First-principles data

## Y_Mo–H_ad defect pair in a free-standing trigonal-prismatic (2H) MoS2 monolayer
rev-vdW-DF2 results
remark: the same atoms are lower as another defect; not checked against measurements
binding energy (positive if they attract) (between neutral defects): 1.54 eV

## monoclinic zirconium oxide, N_O–Nb_Zr complex, charge +1, spin 1/2, on the O site with 3 Zr at a mean 2.09 Å, about C1 symmetry, nucleus: Zr with 6 O at 2.03 to 2.27 Å and 1 N at 2.25 Å, 2.25 Å from the atom with the most spin
PBEsol on HSE06 geometries results
remark: not checked against measurements; this charge is never the stable one
quadrupole coupling eQVzz/h of ⁹¹Zr: -26.2 MHz

## S_Si in TiSi(210) (Si/Ti-terminated, site depth 0.7 Å), axes labelled so that b < c < a
r2SCAN+rVV10 on rescaled rev-vdW-DF2 geometries results
remark: the same calculation in rev-vdW-DF2 missed its lab check on pure metals
substitution energy (S taken from gaseous H2S minus H2, Si returned to solid Si): -0.47 eV
segregation energy (from the like site 5.0 Å deep, negative if this site is favored): -0.69 eV

## a-Ga2O3, O atom (bonded to 2 Ga; 3.69 Å from the defect) at an O vacancy (charge 0; the missing O was bonded to 3 Ga; nearest metals Ga at 2.1 Å, Ga at 2.1 Å, Ga at 2.3 Å, Ga at 3.0 Å and Ga at 3.2 Å)
HSE06 on r2SCAN geometries results
remark: such values missed their lab check; a learned potential made the glass
quadrupole coupling C_Q of ¹⁷O: 5.80 MHz

## formation of [SiF3(OSiH2BH3)]⁻ and H2O from [SiF3(SiH2BH3)]⁻ and H2O2 in aqueous solution, undissociated solutes at 1 mol L⁻¹ in pure water, no explicit solvent molecules
LC-ωPBE-D3(BJ)/SMD//B3LYP-D4 results
remark: checked against only a few measurements
Gibbs energy of reaction at 25 °C: -515.6 kJ/mol

## SiH3(NMe2) adsorbed on β-Si3N4(10-10) with 4.5 NH2 and 4.5 NH per nm², not dissociated, surface concentration 0.76E14 cm-2
r2SCAN+rVV10 results
deformation energy of the surface: 0.02 eV
deformation energy of the adsorbate: 0.03 eV
interaction energy of the deformed adsorbate and surface: -0.58 eV
nonlocal dispersion term of the adsorption energy: -0.31 eV

## elementary step CHNC(CH3)NC* → CH3C(N)NC* + CH* on RuAl(110) with mixed Al/Ru termination
harmonic transition-state theory on r2SCAN+rVV10//rev-vdW-DF2 results
remark: the same calculation in rev-vdW-DF2 missed its lab check on barriers; the slab's lower magnetic state isn't used
log10 of the forward rate constant in s⁻¹ (200 °C): 1.5
log10 of the forward rate constant in s⁻¹ (300 °C): 3.5
log10 of the forward rate constant in s⁻¹ (400 °C): 5.0
log10 of the backward rate constant in s⁻¹ (300 °C, per site at unit coverages): -0.7

## ZrSi2 (space group Cmcm), cleavage on the (100) plane, C49 structure, axes c < a < b, a cut that shares one atomic plane's atoms between the two sides, with 1 Zr and 1 Si per cell outermost on one side and 1 Zr and 3 Si per cell on the other
r2SCAN+rVV10 on r2SCAN geometries results
remark: not checked against measurements; r2SCAN probably overstates the clean faces' magnetism; this cut was chosen for its relaxed work, and a flat one may break fewer bonds
rigid work of separation (both faces together, unrelaxed): 4.73 J/m²
peak traction (in rigid separation, estimated at r2SCAN's peak opening): 26.4 GPa